Simulation summary

Q: What does r2SCAN+U give for NaUSiO5 (space group C2/c)?
A: The electron mass parallel to the c-axis is 1.4 mₑ, the effective electron mass in the b direction is 28 mₑ and the effective mass of electrons normal to the (100) plane is 38 mₑ.